compound  case  functional  remark  Hirshfeld magnetic moment of Zr [μB]  total magnetisation [μB]
one Zr atom on free-standing pristine monolayer InSe  at the transition state for passing through  r²SCAN+rVV10  the spin state depends on the k-mesh; the highest hop lies on one face, not in the crossing  2.24  4